DFT results

Q: What does PET-MAD (a learned potential, unrelaxed) give for C for Ge in plane 1 (site 2, with 4 Ge as neighbours) at a contact of amorphous Ni0.50Ge0.50 on Ge, sample 1?
A: The E_seg relative to the bulk is -0.0672 eV.

Task: estimate the r2SCAN (VASP, unrelaxed) result for the As_Ge defect with 5 Ti, 1 Ge and 3 Si neighbours in amorphous Ti0.50(Si,Ge)0.50 at its contact with the Si0.5Ge0.5 substrate (site 17, wide sample 3).
Answer: E_seg relative to the bulk -1.17 eV and change in electron barrier height (ΔΦB,n) -0.00306 eV

Q: What does PET-MAD (a learned potential, unrelaxed) give for Ga for Si in the film (site 2, with 2 Ti, 3 Ge and 2 Si as neighbours) at a contact of amorphous Ti0.50(Si,Ge)0.50 on Si0.5Ge0.5, sample 1?
A: The E_seg relative to the bulk is -0.135 eV.

Q: What does PET-MAD (a learned potential, unrelaxed) give for In for Si in plane 2 (site 1, with 4 Si as neighbours) at a contact of amorphous Ti0.50Si0.50 on Si, wide sample 4?
A: The E_seg relative to the bulk is -0.574 eV.

Q: What does r2SCAN (VASP, relaxed) give for the Al-doped a-Ti0.33(Si,Ge)0.67/Si0.5Ge0.5 contact (sample 4, dopant on Ge site 4 in plane 2, next to 1 Ti, 3 Ge and 1 Si)?
A: The E_seg relative to the bulk is -0.884 eV, the change in electron barrier height (ΔΦB,n) is 0.292 eV and the ΔV (doped − undoped) is -0.529 Å3.

Q: What does r2SCAN (our DFT code, on VASP's structure) give for substitutional B on Si site 2 (1 Ti and 4 Si neighbors) in layer 1 of the a-Ti0.33Si0.67/Si interface (sample 3)?
A: The E_seg relative to the bulk is -0.447 eV and the change in electron barrier height (ΔΦB,n) is -0.019 eV.

Task: estimate the r2SCAN (VASP, relaxed, spin orbit: False) result for Sb for Si in plane 2 (site 2, with 2 Ti and 4 Si as neighbours) at a contact of amorphous Ti0.50Si0.50 on Si, sample 9.
Answer: E_seg relative to the bulk -0.3 eV, change in electron barrier height (ΔΦB,n) -0.0211 eV and ΔV (doped − undoped) 11.6 Å3

Task: estimate the PET-MAD (a learned potential, unrelaxed) result for an amorphous Ti0.50Si0.50 contact on Si (wide sample 3) with Se in place of the Si atom at site 2 in the film (adjacent to 4 Ti and 2 Si).
Answer: E_seg relative to the bulk -1.74 eV